hybrid DFT (HSE06) gives a Pd dopant on an Al site in Al₈SbAs₇ [F4̄3m, #216] (site 16e of an ordered alloy, neighbours 3×As and 1×Sb, ⟨d⟩ = 2.49 Å, all Δμ = 0 (elemental references)) (remark: a hybrid suits this metal reservoir poorly; not checked against measurements) an energy of formation for net charge +1 with the electron chemical potential at the VBM of 1.76 eV and an energy of formation for net charge -2 with the electron chemical potential at the VBM of 4.42 eV.
DD-r²SCAN predicts that a Mg dopant on a Si site next to the O vacancy in quartz (SiO₂) [P3₂21, #154] (spin state with total moment 0 μB for defect charge +2 and 1 μB for defect charge +1, metastable form of the defect at charge +1) (remark: it has rearranged away from the named sites; a lower electronic state was found; an unsure charge correction; one vibration describes it poorly; from an extrapolated curve; such barriers missed their lab check, and real ones can be far lower) has a classical barrier to electron trapping by the defect in charge state +2, from configuration-coordinate curves of 0.36 eV.
hybrid DFT (HSE06) gives a Nb dopant on a Ga site in zincblende GaP [F4̄3m, #216] (total magnetic moment 1 μB for q = +1 and 2 μB for q = 0) (remark: from an extrapolated curve; such barriers missed their lab check, and real ones can be far lower) a classical h⁺ capture barrier (CCD curve crossing, q_initial = 0) of 0.35 eV.
r²SCAN with a full core hole predicts that an O atom (neighbours Ga at 1.82 Å (which has 4 O), Zn at 1.95 Å (4 O), In at 2.11 Å (5 O)) in amorphous 1:1:2 indium-gallium-zinc oxide (defect-free, melt-quenched sample 5, broadened by 1 eV, energy scale aligned to the experimental peak of ZnO) (remark: not checked against measurements; a learned potential made the glass) has an O K-edge XAS peak cross-section (1st of 3 peaks) of 0.97 Mb, an O K-edge XAS peak cross-section (peak 2 of 3) of 0.87 Mb and an O K-edge NEXAFS cross section at the 3rd of 3 maxima of 0.39 Mb.
rev-vdW-DF2 gives atomic H adsorbed on Ni/Si-terminated NiSi(111) precovered with 1.3 (EtCp) per nm² (surface cell area 1.54 nm²) a minimum bond length from adsorbed-species hydrogen to surface silicon of 1.51 Å.
rev-vdW-DF2 predicts that CH₂C(C)CH adsorbate on D0₂₃-type ZrAl₃(110), Al termination (remark: this method missed its lab check) has a formation energy relative to CH₄(g) and H₂(g) of 4.42 eV.
PBEsol ΔSCF on HSE06 geometries predicts that an O atom (bonded to 4 Zr at 2.13 to 2.27 Å; 2.3 Å from the defect's centre; 4.2 Å into the amorphous ZrO2 from the interface) at an O vacancy (charge 0; 5.5 Å into the amorphous ZrO2 from the interface) in a stack of amorphous ZrO₂/amorphous Al₂O₃ heterostructure (remark: atoms' shifts narrowly missed their lab check; one small model of the interface) has an O 1s XPS peak shift toward higher binding energy from the average position inside the amorphous ZrO₂ before the defect is introduced of 0.23 eV, an oxygen 1s chemical shift excluding final-state screening, referred to the average photoemission line inside the amorphous ZrO₂ film without the defect of 0.25 eV and a final-state contribution to the O 1s core-level shift relative to the mean line inside defect-free amorphous ZrO₂ of -0.02 eV.
PBEsol ΔSCF on r²SCAN+rVV10 geometries gives a C atom (bonded to 3 H and N; one of 8 alike) of intact adsorbed Hf(NMe2)4 on pristine Mo(110) (surface concentration Γ = 0.89 nm⁻²) (remark: not checked against measurements; the hole is probably overscreened in this small cell; a charge-transfer final state, so the main line may lie higher) a core-level C 1s binding-energy shift (relative to C bonded to 3 H and N in gaseous Hf(NMe2)4, a mean over 8 such atoms, after adding the adsorbate-free surface's work function) of 0.28 eV.
r²SCAN on r²SCAN+rVV10 geometries gives the reaction Si-O + H2 → Si-H + H-O of one molecule with one Si-O bond in amorphous phase of Al₂SiO₅ (attack at Si 4-fold coordinated by O, leaving O linked to 1 Si and 1 Al with a 113° bond angle, one 1.61 Å bond chosen for low product energy) (remark: barely checked against measurements; a learned potential made the glass; other bonds change too; probably about 0.2 eV too low, to judge by coupled cluster on molecules; the search is unsure in glasses with a metal; the highest of 2 saddles) an E(TS) − E(free molecule) − E(empty glass) of 1.78 eV and an E_act with respect to the molecule's most favorable state next to the bond of 1.85 eV.
r²SCAN+rVV10 on rev-vdW-DF2 geometries predicts that an ordered monolayer of the sulfonic acid C4H10O3S (R-SO3H → RSO3* + ½ H2, R = butyl) on pristine Ni(111) (surface density 3.85 molecules per nm², 1 in each cell) (remark: not checked against measurements) has a reaction energy per molecule relative to the uncoated surface and gas-phase molecules (negative = favorable) of -1.72 eV and a Φ_bare of 5.03 eV.
r²SCAN+rVV10//rev-vdW-DF2 gives Zn(hfac)* to Zn* + hfac* on copper(111) (hfac: hexafluoroacetylacetonate) (remark: this method puts whole depositions too far uphill) a reaction energy for separately adsorbed reactants and products of 0.73 eV.
r²SCAN+rVV10 on rescaled PBEsol geometries predicts that atomic iodine adsorbed on the (0001) surface of Ru [P6₃/mmc, #194] (unreconstructed stepped (011̄9), A/B alternating step sequence, 10.5 Å mean terrace width, I at the A step (close-packed, square microfacet) every 8.1 Å along the step, bonded to 2 edge, 2 foot and 1 terrace Ru) (remark: not checked against measurements) has a relative energy ΔE with respect to the most favorable terrace site of -0.12 eV.